DFT results

PBEsol gives a neutral Ge-on-Sc antisite in La2Sc2Ge2N (I4/mmm) (35-atom cell, from the pure elements) a formation energy of 2.98 eV.